Calculated properties

the gas-phase dissociative ionization e⁻ + HfCl3(OMe) → HfCl2(OMe)⁺ + Cl + 2 e⁻; PBE0-D3(BJ)//ωB97X-D3(BJ) (remark: not checked against measurements); thermochemical threshold energy at 0 K: 12.34 eV
rutile TiO2, (001) film strained 50% of the way to the lattice of RuO2, space group P42/mnm, the ideal rutile cell's axes a ≤ b; GGA-PBEsol (remark: not checked against measurements); lattice constant a: 4.530 Å; lattice constant b: 4.530 Å; lattice constant c: 2.966 Å; volume per formula unit: 30.43 Å³
the reaction AlH2(N(CH3)3)* → AlH(N(CH3)3)* + H* on Al-terminated Al3Ti(110); rev-vdW-DF2 (remark: this method puts whole depositions too far uphill); reaction energy (each species adsorbed separately): 0.18 eV
clean (110) facet of Mo, MoO2Cl2 adsorbed on a full inhibitor layer of benzotriazole (bound by benzotriazole → C6H5N3*; 2.0 per nm²), 1.54 nm² cell; transition-state theory on r²SCAN+rVV10 (remark: not checked against measurements; with estimated vibrations); Arrhenius activation energy of molecular desorption (400 °C): 3.10 eV; log10 of the prefactor of molecular desorption in s⁻¹ (400 °C): 18.2; log10 of the rate constant of molecular desorption in s⁻¹ (250 °C): -11.7; log10 of the rate constant of molecular desorption in s⁻¹ (400 °C): -5.0; log10 of the rate constant of molecular desorption in s⁻¹ (550 °C): -0.8
complex of one oxygen vacancy and one added nitrogen atom near the boundary between an amorphous Al2O3 film and bixbyite-phase In2O3(001), 5.2 Å into the amorphous Al2O3 from interface 1; TASK (remark: one site in one model; a metastable level in HSE06; the same calculation in HSE06 missed its lab check); transition level above valence band of bixbyite In2O3 (0/-1): 1.78 eV
Si–N bond cleavage by aqueous NH2O⁻ in the silicon nitride cluster model Si(NH2)3-N(SiH3)2, 3 further explicit waters, etchant at 1 mol/L, associative path; ωB97M-V/SMD//B3LYP-D4 (remark: this method missed its lab check; the change with temperature is unreliable; ωB97M-V's Si-N barriers are far below those from measured etch rates); Gibbs energy barrier at 80 °C (largest rise from the reactants or any minimum reached first): 102.1 kJ/mol; log10 of the Eyring rate per bond in s⁻¹ (80 °C, 1 mol/L of etchant): -2.2
reaction 2 RuAl(s) + Al(CH3CH(CH2)CH3)3(g) → Ru2Al3(s) + 21/4 C(s) + 27/4 CH4(g); rev-vdW-DF2 (remark: this method missed its lab check, putting depositions too far uphill); electronic reaction energy: -3.47 eV; reaction free energy with each gas at 1 bar (200 °C): -7.30 eV; reaction free energy with each gas at 1 bar (300 °C): -8.00 eV; reaction free energy with each gas at 1 bar (400 °C): -8.69 eV
vapor-phase ligand metathesis of SiH2Cl2 with AlI3 giving SiHCl2I and AlHI2; transition-state theory with Eckart tunneling on ωB97M-V//ωB97X-D3(BJ) (remark: not checked against measurements); log10 of the reaction probability per collision (100 °C, high-pressure limit): -16.6; log10 of the reaction probability per collision (200 °C, high-pressure limit): -14.4; log10 of the reaction probability per collision (300 °C, high-pressure limit): -12.9; log10 of the reaction probability per collision (400 °C, high-pressure limit): -11.9
the gas-phase dissociation SiH3(NC4H8)⁺ → SiH3 + NC4H8⁺ (rearranged), ligand: pyrrolidino; ωB97M-V//ωB97X-D3(BJ) (remark: not checked against measurements); dissociation energy at 0 K: 1.23 eV
a-InGaZnO4 (cooling rate 270 K/ps), Ga atom (bonded to 4 O; 3.46 Å from the defect) at interstitial H (charge -1; as H on metal; nearest metals Zn at 1.7 Å, In at 1.9 Å, Ga at 2.9 Å, In at 3.1 Å and Ga at 3.5 Å); LAK on r²SCAN geometries (remark: such values missed their lab check; a learned potential made the glass; usually not the lowest form at this charge; includes a lasting rearrangement of the glass); quadrupole coupling C_Q of ⁷¹Ga: -15.6 MHz
ferroelectric LiNbO3 (R3c, no. 161), substitutional Ta impurity at the Li site; DD-RSH-CAM (remark: spin-orbit coupling matters here, and is left out; less sure for a partly filled d or f shell); transition level above valence band (+4/+3): 4.79 eV; transition level below conduction band (+4/+3): 1.50 eV; transition level above valence band (+3/+2): 5.34 eV; transition level below conduction band (+3/+2): 0.95 eV
clean CoSi2(111) with the surface stacking sequence Si/Co/Si, Cl atom (bonded to Si and Co of the surface; one of 2 alike) of reacted Cl2 (split into 2 × Cl (on Co and Si)), coverage 0.91 per nm²; r²SCAN ΔSCF on r²SCAN+rVV10 geometries (remark: not checked against measurements; other products may be lower); core-level Cl 2p3/2 binding-energy shift (relative to Cl bonded to Cl in gaseous Cl2, after adding the adsorbate-free surface's work function): -3.90 eV; initial-state part of the Cl 2p3/2 shift (relative to Cl bonded to Cl in gaseous Cl2, after adding the adsorbate-free surface's work function): -0.30 eV; final-state (screening) part of the Cl 2p3/2 shift (relative to Cl bonded to Cl in gaseous Cl2, after adding the adsorbate-free surface's work function): -3.60 eV